Calculations on monoclinic copper niobium oxide CuNbO₃ in C2/m (biaxially strained by +2% in the (001) plane) with GGA-PBEsol yield a lowest optical phonon at the zone centre (negative if imaginary) of 35.38 cm⁻¹.